Calculated properties

At the r2SCAN+rVV10 level, the band of the Ga-O stretch of OH bonded to Ga (the lower in wavenumber of 2 such; one mode per cell) at the reacting site after the step O-H* + O-AlMe2* → (O)2AlMe* + CH4 (earlier: AlMe3 monomer binds at O-H and loses Me as CH4) on amorphous InGaZnO<sub>4</sub> surface model (OH coverage = 6.9 nm⁻²) (1.2 nm² cell) (remark: one small patch, and a learned potential made the glass; noisy force constants; the product may have lower forms) shows a Cartesian force constant between the bond's two atoms (along the bond) of 16.8 eV/Å².